Relaxed structures from a DFT study of Pt on Sn's site in SnO2 (P42/mnm)

They can include metastable forms, forms that only their symmetry keeps from distorting, and reference structures, such as a clean host or a free molecule. Many lattices were held, and may come from another functional. Learned potentials proposed many of the starting structures, and made any amorphous part.

A supercell with the defect (80 O, 1 Pt and 39 Sn atoms, charge +1, net moment 1 μB), relaxed in HSE06:
120
Lattice="9.5191 -4.7596 -6.4013 -4.7596 -9.5191 6.4013 -9.5191 4.7596 -6.4013" pbc="T T T"
O 0.893 -0.892 -11.256
O 1.441 -3.279 -9.613
O -1.452 -1.457 -9.597
Sn 0 0 -9.598
O -3.275 1.44 -9.612
O -3.846 -5.705 -7.993
O -0.932 -3.851 -7.997
O 3.839 -3.837 -8.008
Sn -2.381 -2.382 -7.994
Sn 2.377 -2.381 -8.002
O -3.834 -0.924 -8.002
O 0.92 -0.922 -8.005
O -5.673 0.927 -8.005
O -3.387 -8.147 -6.401
O -1.5 -6.261 -6.401
O 3.302 -6.216 -6.401
Sn -4.765 -4.756 -6.401
Sn -0.008 -4.77 -6.401
Sn 4.751 -4.756 -6.401
O -3.304 -3.308 -6.401
O 1.454 -3.308 -6.401
O 6.215 -3.304 -6.401
O -6.218 -1.457 -6.401
O -1.455 -1.46 -6.401
Sn -4.756 -0.001 -6.401
Sn 0 0 -6.401
O -8.057 1.457 -6.401
O -3.298 1.459 -6.401
O -5.653 -8.627 -4.855
O -0.943 -8.604 -4.81
O 3.849 -8.592 -4.803
Sn -7.146 -7.136 -4.811
Sn -2.384 -7.143 -4.777
Sn 2.38 -7.139 -4.8
Sn 7.143 -7.136 -4.777
O -3.846 -5.705 -4.81
O 0.911 -5.687 -4.802
O 5.703 -5.675 -4.81
O -0.932 -3.85 -4.806
O -5.681 -3.843 -4.798
O 3.839 -3.837 -4.794
Sn -7.139 -2.38 -4.8
Sn -2.381 -2.382 -4.809
Sn 2.377 -2.381 -4.801
O -8.598 -0.917 -4.798
O -3.834 -0.924 -4.801
O 0.92 -0.922 -4.797
O -5.673 0.927 -4.798
Sn -7.133 2.377 -4.811
O -1.484 -10.96 -3.211
Sn -0.006 -9.516 -3.2
Sn 4.761 -9.524 -3.199
O -3.308 -8.062 -3.196
O 1.455 -8.062 -3.203
O 6.221 -8.066 -3.192
O -6.2 -6.24 -3.212
O -1.461 -6.213 -3.193
O 3.304 -6.217 -3.203
Sn -9.526 -4.757 -3.201
Sn -4.759 -4.764 -3.202
Sn -0.001 -4.755 -3.2
Sn 4.766 -4.763 -3.2
O -8.064 -3.303 -3.198
O -3.298 -3.307 -3.209
O 1.441 -3.279 -3.19
O -10.98 -1.453 -3.209
O -6.215 -1.457 -3.198
O -1.452 -1.457 -3.206
Sn -9.52 0.005 -3.202
Sn -4.753 -0.003 -3.201
Sn 0 0 -3.204
O -3.276 1.441 -3.19
Sn 2.373 -11.896 -1.59
O 0.914 -10.446 -1.603
O -5.68 -8.597 -1.604
O -0.925 -8.595 -1.601
O 3.838 -8.602 -1.604
Sn -7.136 -7.139 -1.6
Sn -2.378 -7.137 -1.593
Sn 2.38 -7.139 -1.601
O -8.598 -5.683 -1.607
O -3.827 -5.668 -1.596
O 0.922 -5.677 -1.604
O -10.462 -3.844 -1.591
O -5.67 -3.832 -1.599
O -0.914 -3.814 -1.592
Sn -11.903 -2.383 -1.625
Sn -7.139 -2.38 -1.601
Sn -2.376 -2.376 -1.625
Sn 2.386 -2.383 -1.59
O -8.609 -0.927 -1.599
O -3.817 -0.916 -1.591
O 0.893 -0.892 -1.546
O -1.461 -10.978 0
O 3.298 -10.976 0
Sn -0.003 -9.519 0
O -3.304 -8.059 0
O 1.458 -8.063 0
O -10.974 -6.215 0
O -6.214 -6.212 0
O -1.455 -6.211 0
Sn -9.511 -4.763 0
Sn 0.006 -4.763 0
Sn -4.752 -4.749 0
O -8.062 -3.303 0
O -3.26 -3.258 0
O -1.372 -1.372 0
Pt 0 0 0
O 0.913 -10.446 1.604
O -5.68 -8.597 1.604
O -0.925 -8.595 1.6
Sn -7.136 -7.139 1.6
Sn -2.378 -7.137 1.592
O -8.598 -5.683 1.607
O -3.827 -5.668 1.596
O -0.914 -3.814 1.591
O -1.484 -10.96 3.211
O -3.308 -8.062 3.196
O -6.2 -6.24 3.212
O -5.653 -8.627 4.855
